DFT results

According to harmonic transition-state theory on RPBE//rev-vdW-DF2, the dissociation of adsorbed N<sub>2</sub>H<sub>4</sub> into 2 adsorbed NH<sub>2</sub> on Ru(0001) with 5.9 preadsorbed CH<sub>3</sub> per nm² (A = 1.02 nm²) has a log10 of the forward rate constant in s⁻¹ (200 °C) of 10.5, a log10 of the forward rate constant in s⁻¹ (300 °C) of 10.9, a log10 of the forward rate constant in s⁻¹ (400 °C) of 11.3 and a log10 of the backward rate constant in s⁻¹ (300 °C, per site at unit coverages) of -5.5.

According to harmonic transition-state theory on rev-vdW-DF2, the surface reaction OH(ads) → H(ads) + O(ads) on Ir(100) (remark: this method missed its lab check on barriers) has a log10 of the forward rate constant in s⁻¹ (200 °C) of 6.2, a log10 of the forward rate constant in s⁻¹ (300 °C) of 7.4, a log10 of the forward rate constant in s⁻¹ (400 °C) of 8.3 and a log10 of the backward rate constant in s⁻¹ (300 °C, per site at unit coverages) of 6.5.

According to harmonic transition-state theory on optB88-vdW//rev-vdW-DF2, the surface step RhCl₃* + H* → RhCl₂* + HCl* on the Al/Rh-terminated RhAl(110) surface at a preadsorbed H coverage of 11.9 nm⁻² (in-plane cell area 1.01 nm²) (remark: the same calculation in rev-vdW-DF2 missed its lab check on clean surfaces' barriers; it may split as it lands; the layer rearranges into a higher form than its reference, and a lower one may exist; may be too fast, as any rise to the separated fragments isn't counted) has a log10 of the forward rate constant in s⁻¹ (200 °C, per site at unit coverages) of -4.7, a log10 of the forward rate constant in s⁻¹ (300 °C, per site at unit coverages) of -1.5 and a log10 of the forward rate constant in s⁻¹ (400 °C, per site at unit coverages) of 0.7.

According to harmonic transition-state theory on optB88-vdW//rev-vdW-DF2, the reaction CoCl2* → CoCl* + Cl* on Si-terminated CoSi2(111) precovered with 5.4 CH3 per nm² (1.12 nm² cell) (remark: the same calculation in rev-vdW-DF2 missed its lab check on clean surfaces' barriers; the surface itself rearranges; the layer rearranges into a lower form than its reference; the saddle has no imaginary mode on a rigid slab) has a log10 of the forward rate constant in s⁻¹ (200 °C) of 7.4, a log10 of the forward rate constant in s⁻¹ (300 °C) of 8.3, a log10 of the forward rate constant in s⁻¹ (400 °C) of 8.9 and a log10 of the backward rate constant in s⁻¹ (300 °C, per site at unit coverages) of 4.2.

According to harmonic transition-state theory on r2SCAN+rVV10//rev-vdW-DF2, the reaction Mo((CH3)3CN)2Cl2* → Mo((CH3)3CN)Cl2* + (CH3)3CN* on Mo(110) precovered with 3.4 C2H5 per nm² (A = 1.75 nm²) (remark: the same calculation in rev-vdW-DF2 missed its lab check on clean surfaces' barriers; it may split as it lands; may be too fast, as any rise to the separated fragments isn't counted) has a log10 of the forward rate constant in s⁻¹ (200 °C) of 5.1, a log10 of the forward rate constant in s⁻¹ (300 °C) of 6.3 and a log10 of the forward rate constant in s⁻¹ (400 °C) of 7.1.

At the harmonic transition-state theory on optB88-vdW//rev-vdW-DF2 level, the reaction RhF6* → RhF5* + F* on Rh(111) precovered with 23.8 B per nm² (1.01 nm² cell) (remark: the same calculation in rev-vdW-DF2 missed its lab check on clean surfaces' barriers; the surface itself rearranges; the layer rearranges into a lower form than its reference; an adsorbed state may be short-lived; the layer has a lower arrangement that the search missed; counts from the reactant's rearranged layer; may be too fast, as any rise to the separated fragments isn't counted) shows a log10 of the forward rate constant in s⁻¹ (200 °C) of 11.7, a log10 of the forward rate constant in s⁻¹ (300 °C) of 11.8 and a log10 of the forward rate constant in s⁻¹ (400 °C) of 12.0.

At the harmonic transition-state theory on RPBE//rev-vdW-DF2 level, the reaction Ti(CH3)2Cp2* → Ti(CH2)(CH3)Cp2* + H* on Si-terminated C54-TiSi2(111) precovered with 5.5 I per nm² (A = 1.82 nm²) (remark: the surface itself rearranges; the layer rearranges into a higher form than its reference, and a lower one may exist; may be too fast, as any rise to the separated fragments isn't counted; the reactant is unbound in this method, so this means little) shows a log10 of the forward rate constant in s⁻¹ (200 °C) of -11.9, a log10 of the forward rate constant in s⁻¹ (300 °C) of -7.8 and a log10 of the forward rate constant in s⁻¹ (400 °C) of -4.9.

At the harmonic transition-state theory on r2SCAN+rVV10//rev-vdW-DF2 level, the elementary step C<sub>2</sub>H<sub>5</sub>* + * → CH<sub>3</sub>* + CH<sub>2</sub>* on Al-terminated Ni<sub>2</sub>Al<sub>3</sub>(10-11) (remark: the same calculation in rev-vdW-DF2 missed its lab check on barriers) shows a log10 of the forward rate constant in s⁻¹ (200 °C) of -7.7, a log10 of the forward rate constant in s⁻¹ (300 °C) of -4.0, a log10 of the forward rate constant in s⁻¹ (400 °C) of -1.4 and a log10 of the backward rate constant in s⁻¹ (300 °C, per site at unit coverages) of -8.9.

According to harmonic transition-state theory on r2SCAN+rVV10//rev-vdW-DF2, Hf(CH<sub>2</sub>)(CH<sub>3</sub>)* dissociation into Hf(CH<sub>3</sub>)* and CH<sub>2</sub>* on the Hf/N-terminated HfN(100) surface (remark: the same calculation in rev-vdW-DF2 missed its lab check on barriers) has a log10 of the forward rate constant in s⁻¹ (200 °C) of -5.7, a log10 of the forward rate constant in s⁻¹ (300 °C) of -2.6, a log10 of the forward rate constant in s⁻¹ (400 °C) of -0.4 and a log10 of the backward rate constant in s⁻¹ (300 °C, per site at unit coverages) of 10.8.

According to harmonic transition-state theory on optB88-vdW//rev-vdW-DF2, the surface step TiF<sub>4</sub>* + H* → TiF<sub>3</sub>* + HF* on the Al-terminated Al<sub>3</sub>Ti(110) surface carrying 17.1 preadsorbed H per nm² (A = 1.4 nm²) (remark: the same calculation in rev-vdW-DF2 missed its lab check on clean surfaces' barriers; the layer rearranges into a higher form than its reference, and a lower one may exist; the search may have missed a lower arrangement of the layer; the barrier may be too low, as DFT didn't follow the whole path; a lower path may have been missed; a lower minimum lies just before the saddle; only an estimate, as no saddle converged; may be too fast, as any rise to the separated fragments isn't counted) has a log10 of the forward rate constant in s⁻¹ (200 °C, per site at unit coverages) of -8.4, a log10 of the forward rate constant in s⁻¹ (300 °C, per site at unit coverages) of -4.7 and a log10 of the forward rate constant in s⁻¹ (400 °C, per site at unit coverages) of -2.1.

According to harmonic transition-state theory on RPBE//rev-vdW-DF2, the reaction SiHCl3* → SiHCl2* + Cl* on Si-terminated tetragonal WSi2(112) precovered with 12.9 O per nm² (1.24 nm² cell) (remark: the surface itself rearranges; may include a further rebuilding of the surface; the barrier may be too low, as DFT didn't follow the whole path; the reactant is unbound in this method, so this means little) has a log10 of the forward rate constant in s⁻¹ (200 °C) of -5.0, a log10 of the forward rate constant in s⁻¹ (300 °C) of -2.0 and a log10 of the forward rate constant in s⁻¹ (400 °C) of 0.1.

According to harmonic transition-state theory on r2SCAN+rVV10//rev-vdW-DF2, the reaction MoI4* → MoI3* + I* on Si-terminated Mo3Si(110) precovered with 14.8 H per nm² (1.35 nm² cell) (remark: the same calculation in rev-vdW-DF2 missed its lab check on clean surfaces' barriers; the layer rearranges into a higher form than its reference, and a lower one may exist; an adsorbed state may be short-lived; may be too fast, as any rise to the separated fragments isn't counted) has a log10 of the forward rate constant in s⁻¹ (200 °C) of 6.3, a log10 of the forward rate constant in s⁻¹ (300 °C) of 7.5 and a log10 of the forward rate constant in s⁻¹ (400 °C) of 8.3.

According to harmonic transition-state theory on rev-vdW-DF2, the reaction AlH2(N(CH3)2)* → AlH2* + N(CH3)2* on Al-terminated D023-ZrAl3(110) (remark: this method missed its lab check on barriers) has a log10 of the forward rate constant in s⁻¹ (200 °C) of 5.3, a log10 of the forward rate constant in s⁻¹ (300 °C) of 6.7, a log10 of the forward rate constant in s⁻¹ (400 °C) of 7.7, a log10 of the backward rate constant in s⁻¹ (300 °C, per site at unit coverages) of 6.6 and a log10 of the reaction probability per collision from the gas (300 °C) of 0.0.

According to harmonic transition-state theory on optB88-vdW//rev-vdW-DF2, NiHCl* + H* → NiCl* + H<sub>2</sub>* on Al-terminated NiAl(100) (remark: the same calculation in rev-vdW-DF2 missed its lab check on barriers; no saddle was found on the path) has a log10 of the forward rate constant in s⁻¹ (200 °C, per site at unit coverages) of 2.9, a log10 of the forward rate constant in s⁻¹ (300 °C, per site at unit coverages) of 5.4, a log10 of the forward rate constant in s⁻¹ (400 °C, per site at unit coverages) of 7.2 and a log10 of the backward rate constant in s⁻¹ (300 °C, per site at unit coverages) of 12.2.

According to harmonic transition-state theory on r2SCAN+rVV10//rev-vdW-DF2, the decomposition of adsorbed Mo(NH<sub>3</sub>)I<sub>2</sub> to adsorbed MoI<sub>2</sub> and NH<sub>3</sub> over the Mo/N-terminated (001) surface of β-Mo<sub>2</sub>N (remark: the same calculation in rev-vdW-DF2 missed its lab check on barriers; the barrier may be far too high, as the path may not begin at the reactant's lowest pose) has a log10 of the forward rate constant in s⁻¹ (200 °C) of 6.3, a log10 of the forward rate constant in s⁻¹ (300 °C) of 7.6 and a log10 of the forward rate constant in s⁻¹ (400 °C) of 8.5.

According to harmonic transition-state theory on optB88-vdW//rev-vdW-DF2, Ru(OH)* + H* → Ru* + H<sub>2</sub>O* over the Al/Ru-terminated RuAl (110) surface (remark: the same calculation in rev-vdW-DF2 missed its lab check on barriers; the saddle is only one stage's, and another may be higher; DFT didn't follow the whole path) has a log10 of the forward rate constant in s⁻¹ (200 °C, per site at unit coverages) of -2.5, a log10 of the forward rate constant in s⁻¹ (300 °C, per site at unit coverages) of 0.1, a log10 of the forward rate constant in s⁻¹ (400 °C, per site at unit coverages) of 1.9 and a log10 of the backward rate constant in s⁻¹ (300 °C, per site at unit coverages) of 9.3.

At the harmonic transition-state theory on RPBE//rev-vdW-DF2 level, the reaction IrF* → Ir* + F* on Si-terminated IrSi(011) (axes b < a < c) precovered with 5.1 F per nm² (A = 1.57 nm²) (remark: the surface itself rearranges) shows a log10 of the forward rate constant in s⁻¹ (200 °C) of 5.8, a log10 of the forward rate constant in s⁻¹ (300 °C) of 6.9 and a log10 of the forward rate constant in s⁻¹ (400 °C) of 7.7.

At the harmonic transition-state theory on optB88-vdW//rev-vdW-DF2 level, the reaction Cu(P(CH3)3)(Cp)* + H* → Cu(P(CH3)3)* + CpH* on Al/Cu-terminated θ-CuAl2(101) (remark: the same calculation in rev-vdW-DF2 missed its lab check on barriers; a bond is so stretched that an adsorbate may be little more than its pieces; only an estimate, as no saddle converged) shows a log10 of the forward rate constant in s⁻¹ (200 °C, per site at unit coverages) of 5.1, a log10 of the forward rate constant in s⁻¹ (300 °C, per site at unit coverages) of 6.5 and a log10 of the forward rate constant in s⁻¹ (400 °C, per site at unit coverages) of 7.4.

At the harmonic transition-state theory on rev-vdW-DF2 level, the reaction SiH3CH3* → SiH2CH3* + H* on Co/Si-terminated CoSi(100) precovered with 13.7 Si per nm² (1.17 nm² cell) (remark: this method missed its lab check on clean surfaces' barriers) shows a log10 of the forward rate constant in s⁻¹ (200 °C) of 5.7, a log10 of the forward rate constant in s⁻¹ (300 °C) of 6.7, a log10 of the forward rate constant in s⁻¹ (400 °C) of 7.4, a log10 of the backward rate constant in s⁻¹ (300 °C, per site at unit coverages) of -0.9 and a log10 of the reaction probability per collision from the gas (300 °C) of -5.2.

At the harmonic transition-state theory on rev-vdW-DF2 level, the surface step TaCl<sub>5</sub>* + H* → TaCl<sub>4</sub>* + HCl* on the Si-terminated TaSi<sub>2</sub>(10-12) surface carrying 13.8 preadsorbed H per nm² (A = 1.53 nm²) (remark: this method missed its lab check on clean surfaces' barriers; the surface itself rearranges; the layer rearranges into a higher form than its reference, and a lower one may exist; the barrier may be too low, as DFT didn't follow the whole path; DFT didn't follow the whole path; may be too fast, as any rise to the separated fragments isn't counted) shows a log10 of the forward rate constant in s⁻¹ (200 °C, per site at unit coverages) of -6.3, a log10 of the forward rate constant in s⁻¹ (300 °C, per site at unit coverages) of -2.8 and a log10 of the forward rate constant in s⁻¹ (400 °C, per site at unit coverages) of -0.4.

According to harmonic transition-state theory on RPBE//rev-vdW-DF2, the reaction Al(dmap)Cl* → AlCl* + dmap* on Al/Cu-terminated η2-CuAl(001) (axes b < c < a) (dmap: 1-dimethylamino-2-propoxide) (remark: DFT didn't follow the whole path) has a log10 of the forward rate constant in s⁻¹ (200 °C) of -0.6, a log10 of the forward rate constant in s⁻¹ (300 °C) of 1.8, a log10 of the forward rate constant in s⁻¹ (400 °C) of 3.4 and a log10 of the backward rate constant in s⁻¹ (300 °C, per site at unit coverages) of 7.2.

According to harmonic transition-state theory on rev-vdW-DF2, the reaction Pt(CH3C(O)CHC(CH2)O)(acac)* → Pt(acac)* + CH3C(O)CHC(CH2)O* on Si-terminated PtSi(011) (axes b < a < c) (acac: acetylacetonate) (remark: this method missed its lab check on barriers) has a log10 of the forward rate constant in s⁻¹ (200 °C) of 9.4, a log10 of the forward rate constant in s⁻¹ (300 °C) of 10.1, a log10 of the forward rate constant in s⁻¹ (400 °C) of 10.5 and a log10 of the backward rate constant in s⁻¹ (300 °C, per site at unit coverages) of 0.1.

At the harmonic transition-state theory on RPBE//rev-vdW-DF2 level, SiCl<sub>4</sub>* dissociation into SiCl<sub>3</sub>* and Cl* on the Si-terminated (112) surface of tetragonal MoSi<sub>2</sub> with 14.5 preadsorbed F atoms per nm² (A = 1.24 nm²) (remark: the surface itself rearranges; the layer has a lower arrangement that the search missed; the saddle has no imaginary mode on a rigid slab; may include a further rebuilding of the surface; the saddle is mainly another motion than the bond's breaking; may be too fast, as any rise to the separated fragments isn't counted; the reactant is unbound in this method, so this means little) shows a log10 of the forward rate constant in s⁻¹ (200 °C) of -30.8, a log10 of the forward rate constant in s⁻¹ (300 °C) of -23.4 and a log10 of the forward rate constant in s⁻¹ (400 °C) of -18.3.

According to harmonic transition-state theory on RPBE//rev-vdW-DF2, the reaction step from PtF<sub>6</sub>* and Si(CH<sub>3</sub>)<sub>3</sub>* to PtF<sub>5</sub>* and SiF(CH<sub>3</sub>)<sub>3</sub>* on the Pt(111) facet (remark: the saddle is only one stage's, and another may be higher; a lower minimum lies just before the saddle; DFT didn't follow the whole path) has a log10 of the forward rate constant in s⁻¹ (200 °C, per site at unit coverages) of 4.3, a log10 of the forward rate constant in s⁻¹ (300 °C, per site at unit coverages) of 5.7 and a log10 of the forward rate constant in s⁻¹ (400 °C, per site at unit coverages) of 6.7.